crystal  space group  method  atomic volume [Å³/atom]
In2AlAg3Pd3Pt3  Cmm2, no. 35  PET-OMat-S (machine-learned potential)  16.7
CaTlO6Cl  P312  r2SCAN  12.7